ωB97M(2)//PBE0-D3(BJ) run on gas-phase reaction WOCl → WCl + O (remark: not checked against measurements) finished: ΔH_rxn at 298 K = 749.2 kJ mol⁻¹
r²SCAN+rVV10 run on initially clean diamond(100)-(2×1) with symmetric dimers after adsorption of 11.9 H atoms per nm², reaction 1/2 H2(g) → H(surface), A = 1.01 nm² per surface cell (remark: this method missed its lab check on metals; r2SCAN+rVV10's magnetism here may be an artefact) finished: mean differential reaction energy over the range from zero to this coverage = -2.03 eV, coverage-averaged reaction energy, 7.9 nm⁻² → this coverage = -1.96 eV
r2SCAN run on bixbyite indium sesquioxide, migration of the Ca_In–Va_In pair, path: the lowest for long-range travel, charge -4 (remark: the pair may not be bound; not checked against measurements) finished: migration energy = 2.15 eV
r²SCAN + defect scattering theory run on Ru2Al3 (I4/mmm) (remark: not checked against measurements) finished: residual resistivity per at.% excess Ru in the dilute limit, with Ru_Al antisites at the 2an Al site = 54.1 μΩ·cm, ρ0 per at.% excess Al (dilute limit, Al_Ru antisites) = 44.4 μΩ·cm